With PET-MAD-S 1.6 (machine-learned potential), we obtain for B substituting for N in Zr3InN2 (P63/mmc) (1 in 12) a substitutional energy of 2.03 eV.
With HSE06, we obtain for a bromine dopant on a tellurium site (site 2 of 3) in ordered Mg0.4Cd0.6Se0.4Te0.6 (Cm) (1 of 9 replaced) (remark: doubtful: it includes the strain energy of another functional's geometry) a substitutional energy of 0.92 eV.
Calculations on a rhodium dopant on an iridium site in MgIrP (P2_1/c) (1 of 8 replaced) with r2SCAN+rVV10 yield a substitutional energy of -0.33 eV.
With vdW-DF3-opt2, we obtain for Hf substituting for La in LaRuFeP2 (I-4m2) (1 in 5) a substitutional energy of 1.96 eV.